Relaxed structures from a DFT study of these cases:
- the etch step (*Ge)(*Si)SiCl2 + Cl(g) → (*Ge)SiCl3 + *Si• (Cl• breaking the Si-Si back bond; once the site has reacted with 1 Cl2) on Si0.5Ge0.5(100)-(2×1), with one Cl on each dimer atom
- the etch step Cl(g) → Cl (on the site's own Si), with the surface's Ge-Si parted (the first reaction of Cl• near the Si-Si back bond of (*Ge)(*Si)SiCl2; once the site has reacted with 1 Cl2) on Si0.5Ge0.5(100)-(2×1), with one Cl on each dimer atom

They can include metastable forms and reference structures, such as a clean host or a free molecule. Learned potentials proposed many of the starting structures, and made any amorphous part.

A slab (Cl11Ge28H16Si28, net moment 1 μB), relaxed in r2SCAN+rVV10 with the first 32 atoms held:
83
Lattice="11.0667 0 0 0 11.0667 0 0 0 25" pbc="T T F"
H 3.596 0.844 6.008
H 9.13 0.837 6.005
H 4.705 1.918 6.013
H 10.255 1.961 6.027
H 0.814 3.578 6.035
H 6.37 3.603 6.013
H 1.926 4.693 6.019
H 7.489 4.716 6.039
H 9.122 6.337 6.039
H 3.593 6.367 6
H 4.722 7.495 6.027
H 10.248 7.492 6.04
H 0.82 9.111 6.042
H 6.348 9.117 6.04
H 1.931 10.231 6.012
H 7.464 10.232 6.009
Ge 2.767 0 6.954
Ge 8.3 0 6.954
Si 0 2.767 6.954
Ge 5.533 2.767 6.954
Ge 2.767 5.533 6.954
Si 8.3 5.533 6.954
Si 0 8.3 6.954
Si 5.533 8.3 6.954
Si 1.383 1.383 8.337
Ge 6.917 1.383 8.337
Si 4.15 4.15 8.337
Ge 9.683 4.15 8.337
Si 1.383 6.917 8.337
Si 6.917 6.917 8.337
Ge 4.15 9.683 8.337
Ge 9.683 9.683 8.337
Si 2.74 2.797 9.661
Si 0.025 5.53 9.689
Ge 5.538 5.542 9.721
Ge 2.743 8.292 9.735
Si 8.267 8.275 9.707
Si 5.553 11.05 9.704
Ge -0.001 0.045 9.76
Ge 8.335 2.734 9.773
Ge 4.138 1.383 10.996
Si 6.955 4.164 11.048
Si 1.36 4.142 11.054
Ge 9.652 6.861 11.065
Si 1.385 9.701 11.072
Ge 6.908 9.674 11.146
Si 9.698 1.391 11.219
Ge 4.163 6.948 11.202
Ge 5.544 2.832 12.369
Ge 11.002 8.373 12.409
Si 2.798 11.04 12.368
Si 0.07 2.773 12.495
Si 8.294 5.421 12.47
Ge 2.66 5.537 12.518
Ge 8.303 0.003 12.643
Si 5.552 8.324 12.629
Si 1.445 1.315 13.741
Ge 4.118 4.128 13.82
Si 6.996 6.843 13.822
Ge 1.258 6.982 13.903
Si 4.09 9.752 13.887
Ge 6.73 1.428 13.952
Ge 9.741 4.087 13.964
Si 9.735 9.676 13.998
Ge 3.21 2.251 15.075
Si 5.516 5.545 15.094
Ge 8.813 7.741 15.131
Ge 2.184 8.907 15.106
Si 0.523 10.678 15.052
Si 4.905 0.478 15.174
Si 10.575 6.011 15.191
Ge 8.454 2.431 15.437
Cl 8.556 0.258 16.118
Cl 4.441 6.83 16.238
Cl 6.375 4.285 16.492
Cl 0.493 0.322 16.974
Cl 2.728 2.986 17.045
Cl 5.265 0.026 17.129
Cl 0.125 5.735 17.112
Cl 8.145 8.077 17.154
Cl 2.338 8.69 17.261
Cl 9.035 3.099 17.413
Cl 6.238 5.453 19.13

A slab (Cl11Ge28H16Si28, net moment 1 μB), relaxed in r2SCAN+rVV10 with the first 32 atoms held:
83
Lattice="11.0667 0 0 0 11.0667 0 0 0 25" pbc="T T F"
H 3.596 0.844 6.008
H 9.13 0.837 6.005
H 4.705 1.918 6.013
H 10.255 1.961 6.027
H 0.814 3.578 6.035
H 6.37 3.603 6.013
H 1.926 4.693 6.019
H 7.489 4.716 6.039
H 9.122 6.337 6.039
H 3.593 6.367 6
H 4.722 7.495 6.027
H 10.248 7.492 6.04
H 0.82 9.111 6.042
H 6.348 9.117 6.04
H 1.931 10.231 6.012
H 7.464 10.232 6.009
Ge 2.767 0 6.954
Ge 8.3 0 6.954
Si 0 2.767 6.954
Ge 5.533 2.767 6.954
Ge 2.767 5.533 6.954
Si 8.3 5.533 6.954
Si 0 8.3 6.954
Si 5.533 8.3 6.954
Si 1.383 1.383 8.337
Ge 6.917 1.383 8.337
Si 4.15 4.15 8.337
Ge 9.683 4.15 8.337
Si 1.383 6.917 8.337
Si 6.917 6.917 8.337
Ge 4.15 9.683 8.337
Ge 9.683 9.683 8.337
Si 2.74 2.797 9.663
Si 0.029 5.528 9.689
Ge 5.537 5.541 9.72
Ge 2.741 8.292 9.733
Si 8.268 8.274 9.705
Si 5.551 11.054 9.702
Ge 11.065 0.046 9.76
Ge 8.335 2.734 9.772
Ge 4.141 1.387 11.001
Si 6.953 4.163 11.047
Si 1.361 4.14 11.06
Ge 9.655 6.859 11.06
Si 1.385 9.702 11.07
Ge 6.911 9.681 11.138
Si 9.699 1.393 11.22
Ge 4.161 6.947 11.199
Ge 5.544 2.836 12.378
Ge 10.999 8.375 12.404
Si 2.795 11.041 12.368
Si 0.066 2.772 12.501
Si 8.296 5.42 12.461
Ge 2.67 5.529 12.524
Ge 8.303 0.005 12.641
Si 5.552 8.332 12.61
Si 1.449 1.316 13.747
Ge 4.131 4.136 13.842
Si 6.997 6.857 13.791
Ge 1.242 6.964 13.894
Si 4.091 9.749 13.88
Ge 6.727 1.424 13.958
Ge 9.727 4.08 13.969
Si 9.735 9.677 13.998
Ge 3.215 2.252 15.084
Si 5.54 5.574 15.086
Ge 8.807 7.74 15.117
Ge 2.184 8.884 15.078
Si 0.524 10.675 15.056
Si 4.903 0.469 15.173
Si 10.557 6.003 15.187
Ge 8.437 2.424 15.442
Cl 8.567 0.234 16.1
Cl 4.473 6.892 16.207
Cl 6.495 4.422 16.494
Cl 0.499 0.323 16.978
Cl 2.733 2.992 17.054
Cl 0.104 5.737 17.107
Cl 8.139 8.081 17.144
Cl 5.265 11.064 17.125
Cl 2.306 8.723 17.284
Cl 9.037 3.04 17.435
Cl 2.733 6.814 19.149

A slab (Cl11Ge28H16Si28, net moment 1 μB), relaxed in r2SCAN+rVV10 with the first 32 atoms held:
83
Lattice="11.0667 0 0 0 11.0667 0 0 0 25" pbc="T T F"
H 3.596 0.844 6.008
H 9.13 0.837 6.005
H 4.705 1.918 6.013
H 10.255 1.961 6.027
H 0.814 3.578 6.035
H 6.37 3.603 6.013
H 1.926 4.693 6.019
H 7.489 4.716 6.039
H 9.122 6.337 6.039
H 3.593 6.367 6
H 4.722 7.495 6.027
H 10.248 7.492 6.04
H 0.82 9.111 6.042
H 6.348 9.117 6.04
H 1.931 10.231 6.012
H 7.464 10.232 6.009
Ge 2.767 0 6.954
Ge 8.3 0 6.954
Si 0 2.767 6.954
Ge 5.533 2.767 6.954
Ge 2.767 5.533 6.954
Si 8.3 5.533 6.954
Si 0 8.3 6.954
Si 5.533 8.3 6.954
Si 1.383 1.383 8.337
Ge 6.917 1.383 8.337
Si 4.15 4.15 8.337
Ge 9.683 4.15 8.337
Si 1.383 6.917 8.337
Si 6.917 6.917 8.337
Ge 4.15 9.683 8.337
Ge 9.683 9.683 8.337
Si 5.526 0.025 9.718
Si 2.754 2.8 9.671
Si 0.059 5.508 9.689
Ge 5.521 5.534 9.726
Ge 2.755 8.261 9.73
Si 8.265 8.292 9.68
Ge 0.004 0.034 9.754
Ge 8.314 2.747 9.779
Ge 9.67 6.876 10.986
Si 1.405 9.678 11.045
Ge 4.135 1.44 11.079
Si 1.414 4.136 11.093
Si 6.919 4.167 11.075
Ge 6.885 9.677 11.1
Si 9.71 1.407 11.189
Ge 4.129 6.894 11.232
Si 8.278 5.514 12.369
Ge -0.001 8.293 12.363
Si 2.767 11.026 12.367
Si 0.103 2.75 12.478
Ge 5.554 2.877 12.533
Si 5.525 8.32 12.561
Ge 8.315 11.055 12.552
Ge 2.7 5.47 12.676
Si 6.958 6.891 13.718
Si 1.382 1.229 13.783
Ge 9.784 4.221 13.76
Si 9.735 9.62 13.816
Si 4.103 9.733 13.832
Ge 6.823 1.355 13.94
Ge 1.256 6.955 14.002
Ge 4.125 4.099 14.157
Ge 8.727 7.822 14.998
Si 0.416 10.55 15.035
Si 4.997 0.392 15.142
Ge 3.172 2.03 15.12
Ge 8.291 2.892 15.129
Ge 2.226 8.911 15.091
Si 10.42 6.073 15.153
Cl 7.287 4.725 15.829
Si 4.415 5.143 16.319
Cl 5.241 7.01 16.459
Cl 2.429 5.422 16.717
Cl 8.997 2.145 17.004
Cl 8.219 8.421 17.015
Cl 10.985 10.743 17.003
Cl 2.389 2.05 17.141
Cl 10.463 5.588 17.142
Cl 5.523 10.976 17.056
Cl 2.596 8.784 17.219
Cl 5.045 3.975 17.866

A slab (Cl11Ge28H16Si28, net moment 1 μB), relaxed in r2SCAN+rVV10 with the first 32 atoms held:
83
Lattice="11.0667 0 0 0 11.0667 0 0 0 27.5" pbc="T T F"
H 3.596 0.844 6.008
H 9.13 0.837 6.005
H 4.705 1.918 6.013
H 10.255 1.961 6.027
H 0.814 3.578 6.035
H 6.37 3.603 6.013
H 1.926 4.693 6.019
H 7.489 4.716 6.039
H 9.122 6.337 6.039
H 3.593 6.367 6
H 4.722 7.495 6.027
H 10.248 7.492 6.04
H 0.82 9.111 6.042
H 6.348 9.117 6.04
H 1.931 10.231 6.012
H 7.464 10.232 6.009
Ge 2.767 0 6.954
Ge 8.3 0 6.954
Si 0 2.767 6.954
Ge 5.533 2.767 6.954
Ge 2.767 5.533 6.954
Si 8.3 5.533 6.954
Si 0 8.3 6.954
Si 5.533 8.3 6.954
Si 1.383 1.383 8.337
Ge 6.917 1.383 8.337
Si 4.15 4.15 8.337
Ge 9.683 4.15 8.337
Si 1.383 6.917 8.337
Si 6.917 6.917 8.337
Ge 4.15 9.683 8.337
Ge 9.683 9.683 8.337
Si 2.74 2.797 9.663
Si 0.033 5.527 9.687
Ge 5.538 5.54 9.721
Ge 2.744 8.289 9.734
Si 8.267 8.274 9.704
Si 5.549 11.059 9.705
Ge 11.065 0.045 9.758
Ge 8.33 2.735 9.775
Ge 4.14 1.394 11.009
Si 1.365 4.14 11.06
Si 6.948 4.162 11.055
Ge 9.659 6.859 11.051
Si 1.384 9.698 11.067
Ge 6.909 9.68 11.135
Si 9.698 1.391 11.217
Ge 4.165 6.943 11.202
Ge 5.531 2.85 12.401
Ge 10.998 8.371 12.4
Si 2.798 11.035 12.363
Si 0.065 2.772 12.497
Si 8.309 5.418 12.453
Ge 2.668 5.53 12.53
Ge 8.301 0.004 12.637
Si 5.556 8.33 12.612
Si 1.441 1.306 13.734
Si 7.017 6.854 13.78
Ge 4.126 4.164 13.885
Ge 1.25 6.975 13.892
Si 4.084 9.739 13.88
Ge 6.729 1.426 13.957
Ge 9.732 4.079 13.969
Si 9.735 9.675 13.99
Si 0.526 10.663 15.05
Ge 3.218 2.229 15.066
Si 5.572 5.599 15.106
Ge 8.823 7.734 15.118
Ge 2.181 8.887 15.099
Si 4.912 0.454 15.165
Si 10.576 5.998 15.184
Ge 8.438 2.422 15.444
Cl 8.55 0.226 16.092
Cl 4.609 7.013 16.2
Cl 6.517 4.426 16.498
Cl 0.465 0.26 16.986
Cl 2.576 2.804 17.078
Cl 0.135 5.691 17.096
Cl 5.258 11.06 17.122
Cl 8.169 8.076 17.151
Cl 2.309 8.631 17.25
Cl 9.042 3.022 17.441
Cl 3.572 4.742 18.653

A slab (Cl11Ge28H16Si28, net moment 1 μB), relaxed in r2SCAN+rVV10 with the first 32 atoms held:
83
Lattice="11.0667 0 0 0 11.0667 0 0 0 27.5" pbc="T T F"
H 3.596 0.844 6.008
H 9.13 0.837 6.005
H 4.705 1.918 6.013
H 10.255 1.961 6.027
H 0.814 3.578 6.035
H 6.37 3.603 6.013
H 1.926 4.693 6.019
H 7.489 4.716 6.039
H 9.122 6.337 6.039
H 3.593 6.367 6
H 4.722 7.495 6.027
H 10.248 7.492 6.04
H 0.82 9.111 6.042
H 6.348 9.117 6.04
H 1.931 10.231 6.012
H 7.464 10.232 6.009
Ge 2.767 0 6.954
Ge 8.3 0 6.954
Si 0 2.767 6.954
Ge 5.533 2.767 6.954
Ge 2.767 5.533 6.954
Si 8.3 5.533 6.954
Si 0 8.3 6.954
Si 5.533 8.3 6.954
Si 1.383 1.383 8.337
Ge 6.917 1.383 8.337
Si 4.15 4.15 8.337
Ge 9.683 4.15 8.337
Si 1.383 6.917 8.337
Si 6.917 6.917 8.337
Ge 4.15 9.683 8.337
Ge 9.683 9.683 8.337
Si 2.738 2.798 9.662
Si 0.027 5.529 9.692
Ge 5.538 5.541 9.721
Ge 2.744 8.29 9.735
Si 8.267 8.274 9.707
Si 5.551 11.051 9.698
Ge 11.065 0.045 9.759
Ge 8.335 2.738 9.774
Ge 4.136 1.379 10.989
Si 1.364 4.145 11.061
Si 6.954 4.167 11.052
Ge 9.649 6.857 11.067
Si 1.385 9.701 11.069
Ge 6.909 9.68 11.138
Si 9.701 1.394 11.217
Ge 4.166 6.945 11.204
Ge 5.547 2.816 12.358
Ge 11.005 8.367 12.404
Si 2.794 11.042 12.364
Si 0.067 2.775 12.497
Si 8.286 5.427 12.482
Ge 2.676 5.528 12.531
Ge 8.302 0.007 12.635
Si 5.55 8.338 12.619
Si 1.447 1.319 13.741
Ge 4.142 4.109 13.822
Si 6.981 6.865 13.825
Ge 1.265 6.98 13.903
Si 4.082 9.752 13.881
Ge 6.727 1.421 13.953
Ge 9.727 4.075 13.97
Si 9.741 9.685 13.984
Si 0.525 10.681 15.05
Ge 3.22 2.24 15.077
Si 5.523 5.543 15.091
Ge 8.837 7.736 15.109
Ge 2.181 8.908 15.107
Si 4.908 0.463 15.173
Si 10.584 5.99 15.177
Ge 8.435 2.422 15.444
Cl 8.559 0.23 16.089
Cl 4.327 6.761 16.187
Cl 6.532 4.45 16.506
Cl 0.488 0.325 16.971
Cl 2.744 2.973 17.052
Cl 0.121 5.704 17.102
Cl 5.282 11.049 17.116
Cl 8.368 8.14 17.212
Cl 2.338 8.7 17.263
Cl 9.041 3.021 17.441
Cl 6.264 7.927 18.913

A slab (Cl11Ge28H16Si28, net moment 1 μB), relaxed in r2SCAN+rVV10 with the first 32 atoms held:
83
Lattice="11.0667 0 0 0 11.0667 0 0 0 27.5" pbc="T T F"
H 3.596 0.844 6.008
H 9.13 0.837 6.005
H 4.705 1.918 6.013
H 10.255 1.961 6.027
H 0.814 3.578 6.035
H 6.37 3.603 6.013
H 1.926 4.693 6.019
H 7.489 4.716 6.039
H 9.122 6.337 6.039
H 3.593 6.367 6
H 4.722 7.495 6.027
H 10.248 7.492 6.04
H 0.82 9.111 6.042
H 6.348 9.117 6.04
H 1.931 10.231 6.012
H 7.464 10.232 6.009
Ge 2.767 0 6.954
Ge 8.3 0 6.954
Si 0 2.767 6.954
Ge 5.533 2.767 6.954
Ge 2.767 5.533 6.954
Si 8.3 5.533 6.954
Si 0 8.3 6.954
Si 5.533 8.3 6.954
Si 1.383 1.383 8.337
Ge 6.917 1.383 8.337
Si 4.15 4.15 8.337
Ge 9.683 4.15 8.337
Si 1.383 6.917 8.337
Si 6.917 6.917 8.337
Ge 4.15 9.683 8.337
Ge 9.683 9.683 8.337
Si 2.741 2.796 9.663
Si 0.035 5.525 9.686
Ge 5.538 5.54 9.721
Ge 2.744 8.288 9.734
Si 8.267 8.275 9.702
Si 5.548 11.061 9.706
Ge 11.065 0.045 9.758
Ge 8.329 2.735 9.776
Ge 4.14 1.398 11.014
Ge 9.66 6.858 11.047
Si 1.366 4.138 11.061
Si 6.944 4.162 11.057
Si 1.385 9.698 11.065
Ge 6.908 9.682 11.133
Si 9.698 1.391 11.217
Ge 4.166 6.943 11.203
Ge 5.525 2.859 12.413
Si 8.312 5.416 12.448
Ge 10.999 8.371 12.394
Si 2.799 11.033 12.365
Si 0.067 2.769 12.497
Ge 2.668 5.529 12.531
Ge 8.3 0.004 12.635
Si 5.558 8.331 12.609
Si 1.441 1.302 13.737
Si 7.022 6.856 13.771
Ge 4.122 4.176 13.906
Ge 1.247 6.973 13.886
Si 4.085 9.736 13.881
Ge 6.728 1.427 13.958
Ge 9.732 4.076 13.966
Si 9.735 9.674 13.984
Si 0.526 10.654 15.049
Ge 3.218 2.224 15.068
Si 5.583 5.617 15.113
Ge 8.827 7.734 15.113
Ge 2.182 8.879 15.096
Si 4.914 0.451 15.167
Si 10.575 5.995 15.179
Ge 8.439 2.42 15.442
Cl 8.545 0.221 16.085
Cl 4.673 7.067 16.207
Cl 6.539 4.443 16.497
Cl 0.451 0.228 16.993
Cl 2.549 2.747 17.085
Cl 0.134 5.68 17.09
Cl 8.191 8.08 17.15
Cl 5.256 11.061 17.127
Cl 2.304 8.606 17.245
Cl 9.047 3.011 17.44
Cl 3.517 4.77 18.521

A slab (Cl11Ge28H16Si28, net moment 1 μB), relaxed in r2SCAN+rVV10 with the first 32 atoms held:
83
Lattice="11.0667 0 0 0 11.0667 0 0 0 27.5" pbc="T T F"
H 3.596 0.844 6.008
H 9.13 0.837 6.005
H 4.705 1.918 6.013
H 10.255 1.961 6.027
H 0.814 3.578 6.035
H 6.37 3.603 6.013
H 1.926 4.693 6.019
H 7.489 4.716 6.039
H 9.122 6.337 6.039
H 3.593 6.367 6
H 4.722 7.495 6.027
H 10.248 7.492 6.04
H 0.82 9.111 6.042
H 6.348 9.117 6.04
H 1.931 10.231 6.012
H 7.464 10.232 6.009
Ge 2.767 0 6.954
Ge 8.3 0 6.954
Si 0 2.767 6.954
Ge 5.533 2.767 6.954
Ge 2.767 5.533 6.954
Si 8.3 5.533 6.954
Si 0 8.3 6.954
Si 5.533 8.3 6.954
Si 1.383 1.383 8.337
Ge 6.917 1.383 8.337
Si 4.15 4.15 8.337
Ge 9.683 4.15 8.337
Si 1.383 6.917 8.337
Si 6.917 6.917 8.337
Ge 4.15 9.683 8.337
Ge 9.683 9.683 8.337
Si 5.525 0.026 9.717
Si 2.754 2.801 9.672
Si 0.059 5.508 9.688
Ge 5.521 5.534 9.726
Ge 2.755 8.261 9.729
Si 8.263 8.291 9.682
Ge 0.004 0.035 9.753
Ge 8.313 2.748 9.779
Ge 9.671 6.874 10.987
Si 1.406 9.679 11.043
Ge 4.137 1.441 11.078
Si 1.414 4.139 11.092
Si 6.92 4.167 11.077
Ge 6.883 9.679 11.099
Si 9.711 1.408 11.189
Ge 4.129 6.895 11.231
Si 8.281 5.508 12.373
Ge 0.001 8.293 12.361
Si 2.77 11.026 12.364
Si 0.104 2.752 12.477
Ge 5.554 2.88 12.536
Si 5.524 8.324 12.56
Ge 8.314 11.057 12.551
Ge 2.699 5.472 12.677
Si 6.964 6.9 13.71
Si 1.386 1.232 13.775
Ge 9.789 4.216 13.772
Si 9.737 9.623 13.808
Si 4.101 9.734 13.834
Ge 6.823 1.355 13.944
Ge 1.256 6.959 14.003
Ge 4.121 4.101 14.159
Ge 8.731 7.827 14.996
Si 0.413 10.562 15.024
Si 4.995 0.392 15.14
Ge 3.173 2.031 15.121
Ge 8.284 2.891 15.148
Ge 2.218 8.917 15.095
Si 10.421 6.076 15.155
Cl 7.271 4.744 15.79
Si 4.409 5.153 16.318
Cl 5.225 7.026 16.449
Cl 2.424 5.423 16.722
Cl 8.219 8.429 17.01
Cl 10.961 10.802 16.981
Cl 2.404 2.056 17.147
Cl 8.91 2.178 17.065
Cl 10.456 5.593 17.146
Cl 5.513 10.97 17.056
Cl 2.567 8.793 17.226
Cl 5.052 3.996 17.868

A slab (Cl11Ge28H16Si28, net moment 1 μB), relaxed in r2SCAN+rVV10 with the first 32 atoms held:
83
Lattice="11.0667 0 0 0 11.0667 0 0 0 27.5" pbc="T T F"
H 3.596 0.844 6.008
H 9.13 0.837 6.005
H 4.705 1.918 6.013
H 10.255 1.961 6.027
H 0.814 3.578 6.035
H 6.37 3.603 6.013
H 1.926 4.693 6.019
H 7.489 4.716 6.039
H 9.122 6.337 6.039
H 3.593 6.367 6
H 4.722 7.495 6.027
H 10.248 7.492 6.04
H 0.82 9.111 6.042
H 6.348 9.117 6.04
H 1.931 10.231 6.012
H 7.464 10.232 6.009
Ge 2.767 0 6.954
Ge 8.3 0 6.954
Si 0 2.767 6.954
Ge 5.533 2.767 6.954
Ge 2.767 5.533 6.954
Si 8.3 5.533 6.954
Si 0 8.3 6.954
Si 5.533 8.3 6.954
Si 1.383 1.383 8.337
Ge 6.917 1.383 8.337
Si 4.15 4.15 8.337
Ge 9.683 4.15 8.337
Si 1.383 6.917 8.337
Si 6.917 6.917 8.337
Ge 4.15 9.683 8.337
Ge 9.683 9.683 8.337
Si 2.74 2.797 9.661
Si 0.025 5.53 9.689
Ge 5.538 5.542 9.721
Ge 2.743 8.292 9.735
Si 8.267 8.275 9.707
Si 5.553 11.05 9.704
Ge -0.001 0.045 9.76
Ge 8.335 2.734 9.773
Ge 4.138 1.383 10.996
Si 6.955 4.164 11.048
Si 1.36 4.142 11.054
Ge 9.652 6.861 11.065
Si 1.385 9.701 11.072
Ge 6.908 9.674 11.146
Si 9.698 1.391 11.219
Ge 4.163 6.948 11.202
Ge 5.544 2.832 12.369
Ge 11.002 8.373 12.409
Si 2.798 11.04 12.368
Si 0.07 2.773 12.495
Si 8.294 5.421 12.47
Ge 2.66 5.537 12.518
Ge 8.303 0.003 12.643
Si 5.552 8.324 12.629
Si 1.445 1.315 13.741
Ge 4.118 4.128 13.82
Si 6.997 6.843 13.822
Ge 1.258 6.982 13.903
Si 4.09 9.752 13.887
Ge 6.73 1.428 13.952
Ge 9.741 4.087 13.964
Si 9.735 9.676 13.998
Ge 3.21 2.251 15.075
Si 5.517 5.545 15.094
Ge 8.813 7.741 15.131
Ge 2.184 8.907 15.106
Si 0.523 10.678 15.052
Si 4.906 0.478 15.173
Si 10.575 6.011 15.191
Ge 8.454 2.431 15.437
Cl 8.556 0.258 16.118
Cl 4.441 6.83 16.238
Cl 6.375 4.285 16.492
Cl 0.493 0.322 16.974
Cl 2.729 2.985 17.046
Cl 5.266 0.025 17.129
Cl 0.126 5.734 17.112
Cl 8.145 8.077 17.154
Cl 2.338 8.69 17.261
Cl 9.035 3.099 17.413
Cl 6.238 5.455 19.129

A slab (Cl11Ge28H16Si28, net moment 1 μB), relaxed in r2SCAN+rVV10 with the first 32 atoms held:
83
Lattice="11.0667 0 0 0 11.0667 0 0 0 27.5" pbc="T T F"
H 3.596 0.844 6.008
H 9.13 0.837 6.005
H 4.705 1.918 6.013
H 10.255 1.961 6.027
H 0.814 3.578 6.035
H 6.37 3.603 6.013
H 1.926 4.693 6.019
H 7.489 4.716 6.039
H 9.122 6.337 6.039
H 3.593 6.367 6
H 4.722 7.495 6.027
H 10.248 7.492 6.04
H 0.82 9.111 6.042
H 6.348 9.117 6.04
H 1.931 10.231 6.012
H 7.464 10.232 6.009
Ge 2.767 0 6.954
Ge 8.3 0 6.954
Si 0 2.767 6.954
Ge 5.533 2.767 6.954
Ge 2.767 5.533 6.954
Si 8.3 5.533 6.954
Si 0 8.3 6.954
Si 5.533 8.3 6.954
Si 1.383 1.383 8.337
Ge 6.917 1.383 8.337
Si 4.15 4.15 8.337
Ge 9.683 4.15 8.337
Si 1.383 6.917 8.337
Si 6.917 6.917 8.337
Ge 4.15 9.683 8.337
Ge 9.683 9.683 8.337
Si 2.74 2.797 9.663
Si 0.029 5.528 9.689
Ge 5.537 5.541 9.72
Ge 2.741 8.292 9.733
Si 8.268 8.274 9.705
Si 5.551 11.054 9.702
Ge 11.065 0.046 9.76
Ge 8.335 2.734 9.772
Ge 4.141 1.387 11.001
Si 6.953 4.163 11.047
Si 1.361 4.14 11.06
Ge 9.655 6.859 11.06
Si 1.385 9.702 11.07
Ge 6.911 9.681 11.138
Si 9.699 1.393 11.22
Ge 4.161 6.947 11.199
Ge 5.544 2.836 12.378
Ge 10.999 8.375 12.404
Si 2.795 11.041 12.368
Si 0.066 2.772 12.501
Si 8.296 5.42 12.461
Ge 2.67 5.529 12.524
Ge 8.303 0.005 12.641
Si 5.552 8.332 12.609
Si 1.449 1.316 13.747
Ge 4.131 4.135 13.842
Si 6.997 6.857 13.791
Ge 1.242 6.964 13.894
Si 4.091 9.749 13.88
Ge 6.727 1.424 13.958
Ge 9.727 4.08 13.969
Si 9.735 9.676 13.998
Ge 3.215 2.252 15.084
Si 5.54 5.574 15.086
Ge 8.807 7.74 15.117
Ge 2.184 8.884 15.078
Si 0.524 10.675 15.056
Si 4.903 0.469 15.173
Si 10.557 6.003 15.187
Ge 8.437 2.424 15.442
Cl 8.567 0.234 16.1
Cl 4.473 6.892 16.207
Cl 6.495 4.422 16.494
Cl 0.499 0.323 16.978
Cl 2.733 2.992 17.054
Cl 0.104 5.737 17.107
Cl 8.139 8.081 17.144
Cl 5.265 11.064 17.125
Cl 2.306 8.723 17.284
Cl 9.037 3.04 17.435
Cl 2.733 6.814 19.15

A slab (Cl11Ge28H16Si28, net moment 1 μB), relaxed in r2SCAN+rVV10 with the first 32 atoms held:
83
Lattice="11.0667 0 0 0 11.0667 0 0 0 27.5" pbc="T T F"
H 3.596 0.844 6.008
H 9.13 0.837 6.006
H 4.704 1.918 6.013
H 10.255 1.961 6.027
H 0.814 3.578 6.035
H 6.37 3.603 6.013
H 1.926 4.693 6.019
H 7.489 4.716 6.039
H 9.122 6.337 6.039
H 3.593 6.368 6
H 4.722 7.494 6.027
H 10.248 7.492 6.04
H 0.82 9.111 6.042
H 6.348 9.117 6.04
H 1.931 10.231 6.012
H 7.464 10.232 6.009
Ge 2.767 0 6.954
Ge 8.3 0 6.954
Si 0 2.767 6.954
Ge 5.533 2.767 6.954
Ge 2.767 5.533 6.954
Si 8.3 5.533 6.954
Si 0 8.3 6.954
Si 5.533 8.3 6.954
Si 1.383 1.383 8.337
Ge 6.917 1.383 8.337
Si 4.15 4.15 8.337
Ge 9.683 4.15 8.337
Si 1.383 6.917 8.337
Si 6.917 6.917 8.337
Ge 4.15 9.683 8.337
Ge 9.683 9.683 8.337
Si 5.526 0.025 9.718
Si 2.754 2.8 9.671
Si 0.059 5.508 9.689
Ge 5.521 5.534 9.725
Ge 2.755 8.261 9.729
Si 8.265 8.291 9.68
Ge 0.004 0.034 9.753
Ge 8.314 2.747 9.779
Ge 9.67 6.876 10.987
Si 1.406 9.678 11.044
Ge 4.136 1.44 11.078
Si 1.414 4.136 11.092
Si 6.92 4.167 11.075
Ge 6.885 9.677 11.1
Si 9.711 1.407 11.189
Ge 4.129 6.895 11.231
Si 8.279 5.513 12.37
Ge 0 8.294 12.363
Si 2.768 11.025 12.366
Si 0.103 2.75 12.477
Ge 5.554 2.878 12.533
Si 5.525 8.32 12.562
Ge 8.316 11.056 12.552
Ge 2.7 5.47 12.675
Si 6.957 6.891 13.718
Si 1.383 1.229 13.781
Ge 9.786 4.219 13.761
Si 9.735 9.62 13.815
Si 4.103 9.733 13.833
Ge 6.823 1.355 13.94
Ge 1.257 6.955 14.001
Ge 4.125 4.1 14.156
Ge 8.728 7.821 14.997
Si 0.416 10.551 15.034
Si 4.996 0.391 15.141
Ge 3.172 2.03 15.119
Ge 8.29 2.892 15.132
Ge 2.225 8.91 15.093
Si 10.421 6.073 15.152
Cl 7.286 4.729 15.824
Si 4.415 5.143 16.318
Cl 5.239 7.01 16.461
Cl 2.43 5.421 16.717
Cl 8.987 2.149 17.012
Cl 8.221 8.423 17.014
Cl 10.983 10.75 17
Cl 2.388 2.048 17.14
Cl 10.464 5.589 17.142
Cl 5.522 10.974 17.056
Cl 2.591 8.784 17.22
Cl 5.047 3.971 17.861
